At the r2SCAN+rVV10 level, the Ca-Ni-Rh compound Ca₂NiRh [R3m, No. 160] shows a mean Bader charge (Ca) of 1.10 e, a mean Bader charge (Ni) of -0.73 e and a mean Bader charge (Rh) of -1.47 e. At the r2SCAN+rVV10 level, C11H17CdCl2N3 [P-1] shows a mean Bader charge (N) of -1.24 e, a mean Bader charge (H) of 0.06 e, a mean Bader charge (Cd) of 1.19 e, a mean Bader charge (C) of 0.27 e and a mean Bader charge (Cl) of -0.71 e. According to r2SCAN+U, barium manganese iron oxide (Ba₃MnFe₂O₈) [P3̄m1, No. 164] has a mean Bader charge (Ba) of 1.58 e, a mean Bader charge (Mn) of 1.98 e, a mean Bader charge (Fe) of 1.73 e and a mean Bader charge (O) of -1.27 e. At the r2SCAN level, the La-Au-Zn compound La₃Au₄Zn₄ [Immm, No. 71] shows a mean Bader charge (La) of 1.60 e, a mean Bader charge (Au) of -1.25 e and a mean Bader charge (Zn) of 0.05 e. At the r2SCAN level, potassium silver fluoride (K₂Ag₃F₈) [P4/mmm, No. 123] shows a mean Bader charge (K) of 0.91 e, a mean Bader charge (Ag) of 1.21 e and a mean Bader charge (F) of -0.68 e. At the r2SCAN level, calcium cobalt tin germanide (CaCo₄Sn₄Ge₂) [I4̄2m, No. 121] shows a mean Bader charge (Ca) of 1.34 e, a mean Bader charge (Co) of -0.42 e, a mean Bader charge (Sn) of 0.18 e and a mean Bader charge (Ge) of -0.19 e. According to r2SCAN, MoMnCo4 [F-43m] has a mean Bader charge (Mo) of 0.53 e, a mean Bader charge (Mn) of 0.57 e and a mean Bader charge (Co) of -0.27 e. According to r2SCAN, HfRuB4 [Cmmm] has a mean Bader charge (Hf) of 1.99 e, a mean Bader charge (Ru) of -0.08 e and a mean Bader charge (B) of -0.48 e.